Compound & Space group & System & Theory & Remark & Defect formation energy [eV] \\
\hline
Ir3B2 & Fdd2 & neutral Ir vacancy (site 2 of 2), 30-atom cell, B-rich & DFT-HSE06 & doubtful: it includes the strain energy of another functional's geometry & 2.05 \\
HfZrS$_{3}$Te & P$\bar{3}$m1, no. 164 & neutral missing S atom (site 2 of 3), 36-atom supercell, elemental reference states & DFT-r2SCAN & doubtful: it includes the strain energy of another functional's geometry & 4.27 \\
Sr5Au2Ga & Fmmm & neutral Sr vacancy (9-fold site), 32-atom cell, from the pure elements & r²SCAN-L & doubtful: it includes the strain energy of another functional's geometry & 1.28 \\
MgSn$_{4}$ZnO$_{6}$ & - & neutral Zn antisite on the Sn site (site 2 of 4) in a sheet, 36-atom supercell, elemental reference states & r²SCAN+D3(BJ) & - & 0.37 \\
YPtAu2 & I-4m2 & neutral Au vacancy (site 2 of 2), 36-atom cell, from the pure elements & SOGGA & doubtful: it includes the strain energy of another functional's geometry & 1.62 \\
Ag2GaGeTe4 & I-4 & neutral Ge-on-Ag antisite (site 1 of 2), 32-atom cell, from the pure elements & SG4 & doubtful: it includes the strain energy of another functional's geometry & 0.99 \\
Y$_{2}$TeSe & P4mm, no. 99 & neutral Se antisite on the Te site, 32-atom supercell, elemental reference states & DFT-r2SCAN & - & -1.00 \\
Y2Ir3GaSi4 & P-4m2 & neutral Ga-on-Ir antisite (5-fold site), 30-atom cell, from the pure elements & DFT-HSE06 & doubtful: it includes the strain energy of another functional's geometry & 1.68 \\
LaGaAl$_{3}$ & I4mm, no. 107 & neutral La antisite on the Al site (4-fold site), 45-atom supercell, elemental reference states & DFT-PBEsol & - & 1.69 \\
Rb$_{2}$SiAs$_{2}$ & Ibam, no. 72 & neutral interstitial Si, 30-atom supercell, elemental reference states & DFT-HSE06 & - & 1.98 \\
La$_{2}$Au$_{4}$GaSi$_{3}$ & P$\bar{4}$m2, no. 115 & neutral missing La atom, 30-atom supercell, elemental reference states & TM & doubtful: it includes the strain energy of another functional's geometry & 5.17 \\
Cr$_{4}$BiSe$_{8}$ & R$\bar{3}$m, no. 166 & neutral B at an interstitial site, 26-atom supercell, elemental reference states & r²SCAN+rVV10 & doubtful: it includes the strain energy of another functional's geometry & 1.61 \\
Ti$_{2}$WCo & P4/mmm, no. 123 & neutral missing W atom, 32-atom supercell, elemental reference states & r²SCAN+rVV10 & doubtful: it includes the strain energy of another functional's geometry & 2.31 \\
TaNb$_{2}$Mo$_{2}$Si$_{10}$ & Fmmm, no. 69 & neutral missing Nb atom, 45-atom supercell, elemental reference states & DFT-HSE06 & doubtful: it includes the strain energy of another functional's geometry & 4.89 \\
La$_{2}$YSc & Cm, no. 8 & neutral missing Sc atom, 36-atom supercell, elemental reference states & DFT-PBEsol & - & 1.33 \\
InGa3As3Sb & Amm2 & neutral Ga vacancy (next to 2 As and 2 Sb), 32-atom cell, from the pure elements & DFT-HSE06 & doubtful: it includes the strain energy of another functional's geometry & 3.19 \\
Hf$_{2}$Nb$_{2}$VC$_{5}$ & R$\bar{3}$m, no. 166 & neutral missing vanadium atom, 40-atom supercell, elemental reference states & mBEEF & doubtful: it includes the strain energy of another functional's geometry & 4.71 \\
Ga3Al4P6As & R3m & neutral Al-on-Ga antisite (next to 1 As and 3 P), 42-atom cell, from the pure elements & DFT-PBEsol & - & -0.31 \\
CdZn5S5Se & Cm & neutral Zn vacancy (site 4 of 5), 36-atom cell, from the pure elements & DFT-PBEsol & - & 4.00 \\
In$_{2}$Ga$_{6}$As$_{3}$Sb$_{5}$ & Fmm2, no. 42 & neutral Ga antisite on the In site, 32-atom supercell, elemental reference states & SevenNet-0 (machine-learned potential) & - & -0.08 \\
Cu$_{3}$AsTe$_{4}$ & I$\bar{4}$2m, no. 121 & neutral As antisite on the Te site, 32-atom supercell, elemental reference states & SevenNet-l3i5 (machine-learned potential) & - & 0.68 \\
Sr$_{2}$PdIn$_{2}$Sn$_{4}$ & I4/mmm, no. 139 & neutral In antisite on the Sn site, 36-atom supercell, elemental reference states & DFT-HSE06 & doubtful: it includes the strain energy of another functional's geometry & -0.17 \\
La$_{3}$RhAg$_{2}$In$_{3}$ & P31m, no. 157 & neutral missing Ag atom, 27-atom supercell, elemental reference states & SevenNet-0 (machine-learned potential) & - & 0.70 \\
In$_{2}$Al$_{4}$P$_{5}$Sb & P3m1, no. 156 & neutral Cu at an interstitial site, 36-atom supercell, elemental reference states & DFT-PBEsol & - & 1.43 \\